## amorphous InGaZnO₄ generated with a cooling rate of 270 K/ps, Zn atom (bonded to 4 O; 3.88 Å from the defect) at an O vacancy (charge +2; the missing O was bonded to 2 In and 1 Ga; nearest metals Ga at 1.9 Å, In at 2.4 Å, In at 2.6 Å, Ga at 3.5 Å and Ga at 3.5 Å)
HSE06 on r2SCAN geometries results
remark: such values missed their lab check; a learned potential made the glass
quadrupole coupling C_Q of ⁶⁷Zn: -13.1 MHz